When a sheet of SnSSe is calculated with LDA, the average in-plane Young's modulus of the sheet is 67.92 N/m.